With r2SCAN meta-GGA, we obtain for an O atom (neighbours Ga at 1.85 Å (which has 4 O), Ga at 1.90 Å (4 O), Ga at 1.93 Å (3 O); 3.18 Å from the defect) at an O vacancy holding one H (charge 0; as H on metal; the missing O was bonded to 1 Ga and 3 Zn; nearest metals Zn at 1.8 Å, Zn at 1.9 Å, Ga at 1.9 Å, Ga at 2.9 Å and Zn at 3.0 Å) in a-Ga-Zn-O (cation ratio Ga:Zn = 1:1) (remark: not checked against measurements; a learned potential made the glass; it may ionize in a larger cell; this form is never the stable one in HSE06) an isotropic ¹⁷O hyperfine coupling of -115 MHz, a principal ¹⁷O hyperfine value (smallest in size) of -107 MHz, a principal ¹⁷O hyperfine value (middle in size) of -107 MHz and a principal ¹⁷O hyperfine value (largest in size) of -130 MHz.